clean (111) surface of platinum, Mo atom (in C5MoO5; bonded to 5 C, and to 2 Pt of the surface) of the adsorbed product of the step Mo(CO)6 → Mo(CO)5* + CO*, θ = 0.94 nm⁻² by RPBE ΔSCF on r2SCAN+rVV10 geometries (remark: its lab check passed, but had no case like this; the program warned about the relaxation's electronic state; its calibration, in a metal, may not carry over; the product may have lower forms; less sure for a transition metal in a compound) → binding energy E<sub>b</sub> of the molybdenum 3d5/2 level with respect to the Fermi energy after calibration to one experimental line 227.68 eV